* SiC (space group F-43m), interstitial Na at the Si core of the 90° Shockley partial, Burgers vector 1/6⟨112⟩, line along ⟨110⟩, glide plane (111), core structure: glide set, with the double-period reconstruction, one defect per 12.3 Å of line: r2SCAN meta-GGA (remark: this method missed its lab check in Si) segregation energy to the dislocation for charge state +1, sign chosen so that positive means attraction 3.21 eV
* gallium monoarsenide (space group F-43m, #216), lithium interstitial at the Ga-core Lomer edge dislocation, Burgers vector 1/2⟨110⟩, line along ⟨110⟩, glide plane (001), core structure: 5/7 ring, one defect per 16.0 Å of line: r2SCAN meta-GGA (remark: this method missed its lab check in Si; includes the potential of a charged line, which depends on the cell; the crystal between the cell's cores is strongly sheared) segregation energy to the dislocation with EF at VBM + 0.24 eV, sign chosen so that positive means attraction 0.68 eV, segregation energy to the dislocation with EF at VBM + 0.37 eV, sign chosen so that positive means attraction 0.68 eV